DFT results

rev-vdW-DF2 on r2SCAN+rVV10 geometries gives one Ag atom on defect-free freestanding single-layer 1T-TiS₂ (remark: the same calculation in r2SCAN+rVV10 missed its lab check) an Eb at the lowest-energy site, relative to the free atom (positive = bound) of 1.88 eV and a transition-state energy for penetration relative to the free atom of 0.81 eV.
RPBE on r2SCAN+rVV10 geometries predicts that one Pb atom on free-standing graphene with a single C vacancy (remark: the same calculation in r2SCAN+rVV10 missed its lab check) has an Eb at the lowest-energy site, relative to the free atom (positive = bound) of 2.95 eV, a transition-state energy for penetration relative to the free atom of 3.22 eV, an energy relative to an adatom on the pristine sheet at its deepest site of -2.98 eV and an energy of the penetration transition state referenced to the adatom on the pristine sheet of 3.19 eV.
r2SCAN+rVV10 gives one Ca atom on a free-standing pristine WSe₂ monolayer with the trigonal prismatic 1H structure (remark: this method missed its lab check) an Eb at the lowest-energy site, relative to the free atom (positive = bound) of 0.97 eV, a transition-state energy for penetration relative to the free atom of 3.44 eV, a lowest-energy-site energy with respect to bulk calcium of 1.27 eV and a saddle-point energy for Ca permeation through the sheet, relative to bulk Ca of 5.67 eV.
DFT-r2SCAN predicts that the N-O pair (interstitial N and interstitial O) in Al (space group Fm-3m) (108-site supercell) (remark: not checked against measurements; the interaction reaches far, so further shells and periodic images may matter) has a binding energy of the lowest-energy configuration found (positive = attractive) of 0.374 eV.
rev-vdW-DF2 on r2SCAN+rVV10 geometries predicts that one zirconium atom on an unsupported 1H-MoS₂ monolayer with a pair of sulfur vacancies stacked directly above one another in the two faces (remark: the same calculation in r2SCAN+rVV10 missed its lab check) has an Eb at the lowest-energy site, relative to the free atom (positive = bound) of 6.50 eV, a transition-state energy for penetration relative to the free atom of -2.46 eV, an energy relative to an adatom on the pristine sheet at its deepest site of -3.10 eV and an energy of the penetration transition state referenced to the adatom on the pristine sheet of 0.94 eV.
HSE06+rVV10 on r2SCAN+rVV10 geometries predicts that single Fe atom on unsupported 1H-phase MoS₂ monolayer with a Mo vacancy and three of the S atoms bonded to it also missing, cut from the upper face (remark: the same calculation in r2SCAN+rVV10 missed its lab check) has an Eb at the lowest-energy site, relative to the free atom (positive = bound) of 4.55 eV and an energy relative to an adatom on the pristine sheet at its deepest site of -3.51 eV.
DFT-r2SCAN gives interstitial C paired with Mg substituting for Cu in Cu (space group Fm3̄m) (108-site supercell, 4.04 Å apart, sharing 1 host neighbour, C beside 6 Cu) (remark: not checked against measurements) a binding energy of the complex (positive if association is favoured) of 0.010 eV.
rev-vdW-DF2 on r2SCAN+rVV10 geometries gives one niobium atom on an unsupported 1H-MoS₂ monolayer with a pair of sulfur vacancies stacked directly above one another in the two faces (remark: the same calculation in r2SCAN+rVV10 missed its lab check) an Eb at the lowest-energy site, relative to the free atom (positive = bound) of 5.90 eV, a transition-state energy for penetration relative to the free atom of -2.44 eV, an energy relative to an adatom on the pristine sheet at its deepest site of -2.93 eV and an energy of the penetration transition state referenced to the adatom on the pristine sheet of 0.53 eV.
HSE06+rVV10 on r2SCAN+rVV10 geometries predicts that one Y atom on unsupported monolayer 1H-MoS₂ with a 21.8° tilt boundary of pentagon-heptagon pairs, S-S bonded (remark: the same calculation in r2SCAN+rVV10 missed its lab check) has an Eb at the lowest-energy site, relative to the free atom (positive = bound) of 6.34 eV, a transition-state energy for penetration relative to the free atom of -5.23 eV, an energy relative to an adatom on the pristine sheet at its deepest site of -3.75 eV and an energy of the penetration transition state referenced to the adatom on the pristine sheet of -2.64 eV.
r2SCAN+rVV10 on rev-vdW-DF2 geometries predicts that single Nb atom on freestanding 1H-NbS₂ monolayer with one S vacancy in the top S layer (remark: this method missed its lab check; noisy, as this method makes the sheet falsely magnetic) has an Eb at the lowest-energy site, relative to the free atom (positive = bound) of 6.25 eV, a transition-state energy for penetration relative to the free atom of -4.39 eV, an energy relative to an adatom on the pristine sheet at its deepest site of 0.11 eV and an energy of the penetration transition state referenced to the adatom on the pristine sheet of 1.97 eV.
HSE06+rVV10 on r2SCAN+rVV10 geometries gives In adatom on a free-standing 1T-PtS₂ monolayer with a nearest-neighbour S divacancy across the layer, one vacancy in the top and one in the bottom face (remark: the same calculation in r2SCAN+rVV10 missed its lab check; the empty opening is metastable) an Eb at the lowest-energy site, relative to the free atom (positive = bound) of 3.31 eV, a transition-state energy for penetration relative to the free atom of -1.93 eV, an energy relative to an adatom on the pristine sheet at its deepest site of -1.35 eV and an energy of the penetration transition state referenced to the adatom on the pristine sheet of 0.03 eV.
HSE06+rVV10 on r2SCAN+rVV10 geometries gives one Mn atom on defect-free freestanding single-layer 1T-TiS₂ (remark: the same calculation in r2SCAN+rVV10 missed its lab check) an Eb at the lowest-energy site, relative to the free atom (positive = bound) of 2.92 eV and a transition-state energy for penetration relative to the free atom of -0.58 eV.
r2SCAN+rVV10 predicts that Ir/InSe monolayer with one upper-face Se monovacancy (one Ir atom, no substrate) (remark: this method missed its lab check) has an Eb at the lowest-energy site, relative to the free atom (positive = bound) of 7.22 eV, a transition-state energy for penetration relative to the free atom of -3.70 eV, a lowest-energy-site energy with respect to bulk iridium of 0.37 eV and a saddle-point energy for Ir permeation through the sheet, relative to bulk Ir of 3.88 eV.
HSE06+rVV10 on r2SCAN+rVV10 geometries gives Cs adatom on free-standing O-doped 1H-MoS₂ monolayer (one upper-face S replaced by O) (remark: the same calculation in r2SCAN+rVV10 missed its lab check) an Eb at the lowest-energy site, relative to the free atom (positive = bound) of 2.69 eV, a transition-state energy for penetration relative to the free atom of 9.85 eV, an energy relative to an adatom on the pristine sheet at its deepest site of -0.51 eV and an energy of the penetration transition state referenced to the adatom on the pristine sheet of 12.03 eV.
rev-vdW-DF2 on r2SCAN+rVV10 geometries gives single Rh atom on free-standing graphene with a six-atom vacancy (one ring removed) whose 6 edge atoms are substituted by O (remark: the same calculation in r2SCAN+rVV10 missed its lab check) an Eb at the lowest-energy site, relative to the free atom (positive = bound) of 2.20 eV, a transition-state energy for penetration relative to the free atom of -0.49 eV, an energy relative to an adatom on the pristine sheet at its deepest site of -0.43 eV and an energy of the penetration transition state referenced to the adatom on the pristine sheet of 1.28 eV.
rev-vdW-DF2 on r2SCAN+rVV10 geometries predicts that one aluminum atom on an unsupported 1H-MoS₂ monolayer with a pair of sulfur vacancies stacked directly above one another in the two faces (remark: the same calculation in r2SCAN+rVV10 missed its lab check) has an Eb at the lowest-energy site, relative to the free atom (positive = bound) of 2.22 eV, a transition-state energy for penetration relative to the free atom of 0.18 eV, an energy relative to an adatom on the pristine sheet at its deepest site of -0.72 eV and an energy of the penetration transition state referenced to the adatom on the pristine sheet of 1.67 eV.
r2SCAN+rVV10 predicts that one Pt atom on free-standing monolayer h-BN with a single B vacancy, at 6% biaxial tension (remark: this method missed its lab check) has an Eb at the lowest-energy site, relative to the free atom (positive = bound) of 7.58 eV, a transition-state energy for penetration relative to the free atom of -7.19 eV, a lowest-energy-site energy with respect to bulk platinum of -1.47 eV, a saddle-point energy for Pt permeation through the sheet, relative to bulk Pt of -1.08 eV, an energy relative to an adatom on the pristine sheet at its deepest site of -5.39 eV and an energy of the penetration transition state referenced to the adatom on the pristine sheet of -5.00 eV.
rev-vdW-DF2 on r2SCAN+rVV10 geometries gives Zr adatom on a free-standing 1T-HfS₂ monolayer with a nearest-neighbour S divacancy across the layer, one vacancy in the top and one in the bottom face (remark: the same calculation in r2SCAN+rVV10 missed its lab check; includes a lasting relaxation of the sheet; a site away from the opening is lower) an Eb at the lowest-energy site, relative to the free atom (positive = bound) of 5.82 eV and an energy relative to an adatom on the pristine sheet at its deepest site of -0.43 eV.
HSE06+rVV10 on r2SCAN+rVV10 geometries predicts that one Cu adatom on unsupported graphene with a tri-vacancy (remark: the same calculation in r2SCAN+rVV10 missed its lab check) has an Eb at the lowest-energy site, relative to the free atom (positive = bound) of 5.08 eV and an energy relative to an adatom on the pristine sheet at its deepest site of -4.83 eV.
HSE06+rVV10 on r2SCAN+rVV10 geometries predicts that Cu single atom + 2 V_S (adjacent, both top layer) in free-standing 1H-MoS₂ monolayer (remark: the same calculation in r2SCAN+rVV10 missed its lab check) has an Eb at the lowest-energy site, relative to the free atom (positive = bound) of 3.08 eV, a transition-state energy for penetration relative to the free atom of 0.87 eV, an energy relative to an adatom on the pristine sheet at its deepest site of -1.71 eV and an energy of the penetration transition state referenced to the adatom on the pristine sheet of 2.24 eV.
r2SCAN+rVV10 predicts that Ru adatom on a free-standing 1T-PtS₂ monolayer with a nearest-neighbour S divacancy across the layer, one vacancy in the top and one in the bottom face (remark: this method missed its lab check; the empty opening is metastable; a lower state that displaces an atom of the sheet isn't counted) has an Eb at the lowest-energy site, relative to the free atom (positive = bound) of 4.98 eV, a lowest-energy-site energy with respect to bulk ruthenium of 1.70 eV and an energy relative to an adatom on the pristine sheet at its deepest site of -1.77 eV.
HSE06+rVV10 on r2SCAN+rVV10 geometries gives one hafnium atom on an unsupported 1H-WS₂ monolayer with a pair of sulfur vacancies stacked directly above one another in the two faces (remark: the same calculation in r2SCAN+rVV10 missed its lab check) an Eb at the lowest-energy site, relative to the free atom (positive = bound) of 6.10 eV, a transition-state energy for penetration relative to the free atom of -0.81 eV, an energy relative to an adatom on the pristine sheet at its deepest site of -4.11 eV and an energy of the penetration transition state referenced to the adatom on the pristine sheet of 1.18 eV.
rev-vdW-DF2 on r2SCAN+rVV10 geometries predicts that one Cr atom on substrate-free graphene with a V6 hole (one C6 ring removed) and one H attached to each of its 6 rim atoms (remark: the same calculation in r2SCAN+rVV10 missed its lab check) has an Eb at the lowest-energy site, relative to the free atom (positive = bound) of 0.62 eV, a transition-state energy for penetration relative to the free atom of 0.59 eV, an energy relative to an adatom on the pristine sheet at its deepest site of -0.21 eV and an energy of the penetration transition state referenced to the adatom on the pristine sheet of 1.00 eV.
RPBE on r2SCAN+rVV10 geometries gives one Hf atom on substrate-free graphene with a V6 hole (one C6 ring removed) and one H attached to each of its 6 rim atoms (remark: the same calculation in r2SCAN+rVV10 missed its lab check; a lower state that displaces an atom of the sheet isn't counted) an Eb at the lowest-energy site, relative to the free atom (positive = bound) of 1.54 eV and an energy relative to an adatom on the pristine sheet at its deepest site of -0.65 eV.